PBE+D3(BJ) gives Sn3ZrSe2S6 in C2/m a mean electron effective mass of 0.53 electron masses.

PBE gives Sc2InAl3N6 in P31m a hole mass (harmonic mean over directions) of 3.476 m_e.

PBEsol gives a substitutional hafnium impurity at the zirconium site (Hf_Zr) (site 1 of 2) in Ru2WZr3Si3 in Amm2 (with 16.7% hafnium) a lattice constant a of 3.490 Å, a lattice constant b of 11.78 Å, a lattice constant c of 6.901 Å, a mean distance from the doped site to its 11 nearest neighbours of 2.854 Å and a change in volume per atom of -0.384 %.

PET-OMat-S (machine-learned potential) gives the (10-10) surface of TaMoN2 in P-3m1 (7.4 Å film) a surface energy of 1.94 J/m².

SevenNet-0 (machine-learned potential) gives alpha-NiS a formation energy of -0.27 eV per atom. Measurements on it find a formation enthalpy of -92.8 kJ/mol (NiAs type, 298 K).

HSE06@PBE predicts that Ge2BiSb3Te8 in Pm (remark: doubtful: the step to a band edge, which was taken from another method's bands, may not hold here) has a theoretical smallest direct gap of 0.476 eV.

AM05 gives a slab cut parallel to the (100) plane of MoWSi4 (thickness ≈ 8 Å, indexed as {001} in the underlying tetragonal cell, Al substituted for the outermost Si) a work function of 3.00 eV.

PBEsol predicts that a substitutional boron impurity at the carbon site (B_C) in Nb5C2N3 in P-6m2 (1 in every 8 substituted) has a density of states within about 0.4 eV of the Fermi level of 0.462 states/eV per atom.

PET-OMat-S (machine-learned potential) predicts that CdMg5Te5Se in P31m has a volume of 33.5 Å³ per atom.

PBE predicts that the (110) surface of RuNiAl2 in P4/mmm (10.5 Å film) has a work function of 4.78 eV.

HSE06@PBE predicts that a 2D form of MoWTe4 in Pmmn (1-layer-thick film) has a theoretical band gap of 1.50 eV.

rev-vdW-DF2 gives Al3Ni2Pt(100) in Cmmm (film thickness 6.2 Å) a work function of 5.03 eV.

PBE+D3 gives Na3K2Cl5(100) in I4/mmm (film thickness 8.4 Å) an ionization potential of 6.03 eV.

PBE gives AlCo in C2/m a net magnetic moment of 0.27 μB per atom.

PBEsol predicts that TaLaO4(001) in C2/m (film thickness 14.2 Å) has a theoretical smallest direct gap of 3.701 eV.

PBE gives a substitutional gold impurity at the copper site (Au_Cu) in Al2CuAg in R3m (with 25% gold) a lattice constant a of 2.910 Å, a lattice constant c of 26.09 Å, a mean distance from the doped site to its 12 nearest neighbours of 2.823 Å and a change in volume per atom of 2.264 %.